Calculated properties

According to DFT-r2SCAN, electron self-trapping in ilmenite-type TiZnO3 (R-3, #148) has a polaron binding energy of 0.50 eV, a depth of the level below the bottom of the conduction band of 1.31 eV, a lattice deformation energy of 0.81 eV and an activation energy for hopping of 0.07 eV.

At the DFT-r2SCAN level, a neutral vacancy on the Pt sublattice (V_Pt) in CuAu-I-type PtMn (Pt-rich) shows an energy of formation of 2.47 eV.

According to DFT-r2SCAN, the (001) face of Y13La3O24 (C2, #5) (La3YO6-terminated, with YO2 beneath and, on the other side, YO2-terminated, with Y2O, YO2 and O beneath) has a surface energy averaged over both terminations of 1.16 J m⁻², an E − E_VBM of occupied surface states of 0.21 eV, an onset of empty surface states below the bulk CB edge of 0.80 eV and an average tensile surface stress (τ11 + τ22)/2 of 0.6 N/m.

According to r2SCAN with HSE06 band edges, substitutional Ge on the As site (Ge_As) in nowackiite (Zn3Cu6As4S12) (crystallographic site 3a located at 0, 0, 0.31) has a (1−/0) defect level above the top of the valence band of 0.07 eV and a (1−/0) defect level below the bottom of the conduction band of 1.57 eV.

According to DFT-r2SCAN, the (10-10) face of InBa3Cl3F6 (P63/m, #176) (Cl-terminated, with Ba and 2 F beneath) has a surface relaxation Δz of the outer Cl atoms (relative to the slab center, outward positive) of 0.07 Å.

At the r2SCAN+rVV10 level, Nd2Te5 (Cmcm, #63) (remark: 4f levels left out) shows a calculated energy band gap of an isolated layer of 0.00 eV.

According to r2SCAN+rVV10, a random substitutional alloy of Nb3Te3S (P63/m, #176) has a volume of 24.4 Å³ per atom.

At the DFT-HSE06 level, an Al–Na defect pair (Al_Zn–Na_Zn) in zinc-blende ZnS shows a spin magnetic moment in the 0 charge state of 0 μB.

According to r2SCAN with HSE06 band edges, substitutional Si on the Al site (Si_Al) in Al2Ca3As4 (C2/c, #15) has a full width at half maximum of the emission band at 300 K for hole capture at charge 0 of 0.29 eV.

According to r2SCAN with HSE06 band edges, an interstitial B atom (B_i) in rutile (TiO2) (remark: further charges may be stable) has a number of unpaired spins in charge state +3 of 0.00 and a number of unpaired spins in charge state +2 of 1.

According to r2SCAN+rVV10, the (010) face of CuSiF6·4H2O (P21/c, #14) (H-terminated, with H and O beneath, from the bulk band edges) has an ionisation energy of 6.15 eV.

According to CCSD(T) embedded in RPA+, Al migration by the interstitial mechanism in ZrO2 (monoclinic, charge +3) (remark: this method missed its lab check) has an E_mig (within the (1 0 0) plane) of 2.44 eV.